DFT results

Task: estimate the PBEsol result for SnCu₂Sc₂ [Cmmm, orthorhombic].
Answer: incompressibility 94 GPa

Q: What does PBEsol give for CuBSTe [I2₁2₁2₁, orthorhombic]?
A: The incompressibility is 94 GPa.

Task: estimate the PBEsol+U result for TiZrSrBaO₆ [F-43m, cubic].
Answer: incompressibility 166 GPa

Q: What does PET-OMAD-S+D3(BJ) (machine-learned potential) give for TiZrHf₂Se₈ [C2/m, monoclinic]?
A: The incompressibility is 46 GPa.